Simulation summary

As measured, NbCl5 (C2/m) has a formation enthalpy of -797.1 kJ/mol (298 K). Within LDA, monoclinic niobium pentachloride (NbCl5) (P21/c, #14) (remark: doubtful: it includes the strain energy of another functional's geometry) is found to have a formation energy of -1.39 eV/atom. TiNiGa (P-62m) was studied in LDA, where its formation energy equals -0.62 eV/atom. Within MACE-MPA-0+D3(BJ) (machine-learned potential), rhombohedral AlIn2GaO6 (R3, #146) is found to have a formation energy of -2.17 eV/atom. trigonal ordered MgS0.5Se0.5 (P3m1, #156) was studied in MS2 (remark: doubtful: it includes the strain energy of another functional's geometry), where its formation energy equals -1.45 eV/atom. SnSi3CGe3 (Cm) was studied in revTPSS (remark: doubtful: it includes the strain energy of another functional's geometry), where its formation energy equals 0.22 eV/atom. MgIr6Ga6 (P6/mmm) was studied in LDA (remark: doubtful: it includes the strain energy of another functional's geometry), where its formation energy equals -0.27 eV/atom. rhombohedral DyY (R-3m, #166) was studied in PET-OMat-S (machine-learned potential), where its formation energy equals 0.02 eV/atom. Within PBEsol, orthorhombic Pd4S5F3 (Imm2, #44) (remark: doubtful: it includes the strain energy of another functional's geometry) is found to have a formation energy of -0.34 eV/atom. Within PET-OMAD-S (machine-learned potential), trigonal NbReSTe3 (P3m1, #156) (remark: doubtful: it includes the strain energy of another functional's geometry) is found to have a formation energy of -0.19 eV/atom. monoclinic GeSiS2Se2 (C2, #5) (50% unlike-species pairs, C2 ordering) was studied in LDA, where its formation energy equals -0.43 eV/atom. Within PBEsol, tetragonal Mn2FeVO6 (P4/mmm, #123) is found to have a formation energy of -1.30 eV/atom. orthorhombic Ba4Mg3Fe2As6 (Cmcm, #63) was studied in PBE, where its formation energy equals -0.68 eV/atom. Within optB86b-vdW, orthorhombic FePtNi2 (Pmm2, #25) (remark: doubtful: it includes the strain energy of another functional's geometry) is found to have a formation energy of -0.12 eV/atom. orthorhombic Hf4CN3 (Pmmm, #47) was studied in rSCAN (remark: doubtful: it includes the strain energy of another functional's geometry), where its formation energy equals -1.85 eV/atom. Within r2SCAN, Sr2HfTiO6 (P4/mmm) (remark: doubtful: it includes the strain energy of another functional's geometry) is found to have a formation energy of -3.59 eV/atom. trigonal Ga2NP (P3m1, #156) was studied in PET-OMat-S (machine-learned potential), where its formation energy equals -0.24 eV/atom. orthorhombic ordered W0.25Mo0.75S2 (Imm2, #44) was studied in LDA (remark: doubtful: it includes the strain energy of another functional's geometry), where its formation energy equals -1.08 eV/atom. Within PBEsol, LiNi (Pm-3m) is found to have a formation energy of 0.24 eV/atom. Within LDA, cubic Ag2CdPb (Fm-3m, #225) is found to have a formation energy of 0.11 eV/atom. orthorhombic LaLu2AlO6 (Pmn21, #31) was studied in r²SCAN+D4 (remark: doubtful: it includes the strain energy of another functional's geometry), where its formation energy equals -3.55 eV/atom. Within PBEsol, tetragonal ordered InP0.25As0.75 (I-42m, #121) is found to have a formation energy of -0.21 eV/atom. tetragonal HfSnO4 (P-4m2, #115) was studied in LAK (remark: doubtful: it includes the strain energy of another functional's geometry), where its formation energy equals -2.85 eV/atom. Within rVV10, Pb4S2TeSe (Pm) is found to have a formation energy of -0.55 eV/atom. Within LDA, trigonal ordered Sc0.5In0.5N (P-3m1, #164) (remark: doubtful: it includes the strain energy of another functional's geometry) is found to have a formation energy of -1.12 eV/atom. Within PBE, tetragonal Li2Mg3As2S (P4/mmm, #123) is found to have a formation energy of -0.76 eV/atom. tetragonal EuCu4Ga2 (I4/mcm, #140) was studied in PBE+U, where its formation energy equals -0.23 eV/atom. cubic HfSn (P213, #198) was studied in WC (remark: doubtful: it includes the strain energy of another functional's geometry), where its formation energy equals -0.35 eV/atom. Within MS2, trigonal InAl2AsSb2 (P3m1, #156) is found to have a formation energy of -0.21 eV/atom. Mn3Ni3AsP2 (P-62m) was studied in optB88-vdW (remark: not the ground state; doubtful: it includes the strain energy of another functional's geometry), where its formation energy equals -0.37 eV/atom. Within SCAN, cubic TiTaRu2 (Fm-3m, #225) is found to have a formation energy of -0.68 eV/atom. Within MACE-MPA-0 (machine-learned potential), Mn2Fe5 (R-3m) is found to have a formation energy of 0.06 eV/atom. trigonal MgHg2N2 (P-3m1, #164) was studied in PBE, where its formation energy equals 0.64 eV/atom.